Task: estimate the DFT (PBEsol) result for the (100) surface of CuAl11 (space group C2/m) (14.5 Å film).
Answer: DOS within ~0.2 eV of EF 0.442 states/eV per atom

Task: estimate the r2SCAN meta-GGA result for Co incorporated on the Ca sublattice (Co_Ca) in CaV₂O₅ (space group No. 11) (1 of 4 replaced).
Answer: M_tot per cell 3 μ_B and maximum local spin moment 2.497 μ_B